NiAuCuIn [P4222]; PET-OMat-S (machine-learned potential); heat of formation: -0.1 eV atom⁻¹
BaPtCdGa2 [I-4m2]; BLYP; mean atomic volume: 26 Å³/atom
Zn2Cd3Se3Te2 [R3m, no. 160]; Stillinger-Weber (force field) (remark: without LO-TO splitting); highest optical phonon frequency at Γ: 304 cm-1
Ga2AlAs3 [I-4m2, no. 119], +1.2% biaxial strain in the (001) plane; GFN1-xTB (tight binding) (remark: without LO-TO splitting); highest optical phonon frequency at Γ: 326 cm-1